According to PBEsol, Sc4RhIn [#123] (same cell size and shape as Hf4RhIn) has a density of states within about 0.2 eV of the Fermi level of 0.941 states/eV per atom, a spin polarisation near the Fermi level of 15.38 % and a largest spin moment on one atom of 0.440 μB. According to r²SCAN+D3(BJ)-ATM, V2Cu2C [#166] (same cell size and shape as V2Pd2C) has a density of states within about 0.2 eV of the Fermi level of 0.775 states/eV per atom. At the WC level, D022 TiAl3 [I4/mmm] shows a density of states within about 0.2 eV of the Fermi level of 0.442 states/eV per atom and a mean Fermi velocity of 4.586 10⁵ m/s. At the WC level, La4As [#221] shows a density of states within about 0.2 eV of the Fermi level of 1.843 states/eV per atom. At the PBEsol+SOC level, CdBi3N [#221] shows a density of states within about 0.2 eV of the Fermi level of 0.596 states/eV per atom. According to r2SCAN, RhRuAl2 [Fm-3m] (on the lattice of RhCoAl2) has a density of states within about 0.2 eV of the Fermi level of 0.233 states/eV per atom and a mean Fermi velocity of 9.598 10⁵ m/s. According to PBEsol, Ti6LiAs2 [#189] has a density of states within about 0.2 eV of the Fermi level of 0.994 states/eV per atom, a shear modulus (Hill average) of 71.76 GPa, a Young's modulus (Hill average) of 181.3 GPa, an elastic constant C11 of 227.3 GPa, an elastic constant C12 of 81.21 GPa and an elastic constant C13 of 92.67 GPa. At the r2SCAN level, AgInSn [#38] shows a density of states within about 0.2 eV of the Fermi level of 0.377 states/eV per atom, a mean Fermi velocity of 10.31 10⁵ m/s, a Drude plasma energy (mean over directions) of 7.858 eV and a resistivity times mean free path, ρλ (mean over directions) of 10.22 10⁻¹⁶ Ω m². According to PBEsol, WMoO4 [#65] (-2.25% strain along [001], no Poisson relaxation) has a density of states within about 0.2 eV of the Fermi level of 0.256 states/eV per atom, a Drude plasma energy (mean over directions) of 4.114 eV, a resistivity times mean free path, ρλ (mean over directions) of 16.56 10⁻¹⁶ Ω m² and a uniaxial stress, positive in tension of -12.10 GPa. According to LDA, Ag4Cd [#71] has a density of states within about 0.2 eV of the Fermi level of 0.280 states/eV per atom. According to HSE06, ZrCr2SiC4 [#156] (same cell size and shape as TiCr2SiC4) has a density of states within about 0.2 eV of the Fermi level of 0.152 states/eV per atom. At the SOGGA level, In3AlN3P [#156] shows a density of states within about 0.2 eV of the Fermi level of 0.114 states/eV per atom. According to HSE06, PtPd3 [#221] (same cell size and shape as PtNi3) has a density of states within about 0.2 eV of the Fermi level of 1.111 states/eV per atom and a mean Fermi velocity of 3.923 10⁵ m/s. According to HSE06, Ca2HfZrP4 [#10] (same cell size and shape as Sr2HfZrP4) has a density of states within about 0.2 eV of the Fermi level of 0.052 states/eV per atom. According to rVV10, Zr2SnSe3Te3 [#156] (remark: doubtful) has a density of states within about 0.2 eV of the Fermi level of 0.315 states/eV per atom. According to PBEsol, BaCdPt2Al [I-4m2] (remark: doubtful: it relaxed to a cell whose proportions differ from the given one's by over 8%) has a density of states within about 0.2 eV of the Fermi level of 0.457 states/eV per atom, a shear modulus (Hill average) of 21.46 GPa, a Young's modulus (Hill average) of 59.65 GPa, an elastic constant C11 of 108.2 GPa, an elastic constant C12 of 68.49 GPa and an elastic constant C13 of 85.38 GPa. According to HSE12s, Ta2MoN3 [#155] has a density of states within about 0.2 eV of the Fermi level of 0.319 states/eV per atom. At the PBEsol level, Sr2CuZn [#160] (+3.6% strain along [11-20], no Poisson relaxation) shows a density of states within about 0.2 eV of the Fermi level of 0.681 states/eV per atom, a mean Fermi velocity of 4.929 10⁵ m/s, an energy relative to the unstrained cell of 5.311 meV/atom and a uniaxial stress, positive in tension of 1.539 GPa. At the rVV10 level, Ti3S4Te2 [#156] shows a density of states within about 0.2 eV of the Fermi level of 0.441 states/eV per atom, a shear modulus (Hill average) of 21.56 GPa, a Young's modulus (Hill average) of 54.26 GPa, an elastic constant C11 of 105.2 GPa, an elastic constant C12 of 27.94 GPa and an elastic constant C13 of 13.99 GPa. At the rMS-RPBEl level, Ni2As [#129] (same cell size and shape as Cu2As) shows a density of states within about 0.2 eV of the Fermi level of 0.984 states/eV per atom. According to LDA, CaMg2La [#225] has a density of states within about 0.2 eV of the Fermi level of 0.973 states/eV per atom and a mean Fermi velocity of 3.338 10⁵ m/s. At the HSE06 level, Ti3Rh2Ag [#123] (remark: doubtful) shows a density of states within about 0.2 eV of the Fermi level of 0.461 states/eV per atom. At the PBEsol level, Rh5Cd [#123] (-1.2% uniaxial strain parallel to [110]) shows a density of states within about 0.2 eV of the Fermi level of 1.266 states/eV per atom, an energy relative to the unstrained cell of 1.670 meV/atom and a uniaxial stress, positive in tension of -3.128 GPa. At the HSE06 level, HfTiCN [#31] shows a density of states within about 0.2 eV of the Fermi level of 0.198 states/eV per atom. According to PBEsol, PtAg3 [#221] (+2% uniaxial strain parallel to [111]) has a density of states within about 0.2 eV of the Fermi level of 0.319 states/eV per atom, a mean Fermi velocity of 8.662 10⁵ m/s, an energy relative to the unstrained cell of 2.901 meV/atom and a uniaxial stress, positive in tension of 3.126 GPa. According to r2SCAN, Ti2CuGe [P4/mmm] has a density of states within about 0.2 eV of the Fermi level of 0.922 states/eV per atom and a mean Fermi velocity of 2.685 10⁵ m/s. According to PBEsol, YZrSn4 [F-43m] has a density of states within about 0.2 eV of the Fermi level of 1.069 states/eV per atom. According to MS2, TaRh [#123] has a density of states within about 0.2 eV of the Fermi level of 0.768 states/eV per atom and a mean Fermi velocity of 6.130 10⁵ m/s. At the r²SCAN+rVV10 level, ZrCo2BSi [#107] shows a density of states within about 0.2 eV of the Fermi level of 0.460 states/eV per atom. According to HSE06, IrCuGa4 [#123] has a density of states within about 0.2 eV of the Fermi level of 0.404 states/eV per atom. According to MS0, Mg2Sc6CO [#225] has a density of states within about 0.2 eV of the Fermi level of 0.803 states/eV per atom. At the mBEEF level, BeCu2GeTe4 [I-42m] (on the lattice of BeCu2SiTe4) shows a density of states within about 0.2 eV of the Fermi level of 0.097 states/eV per atom.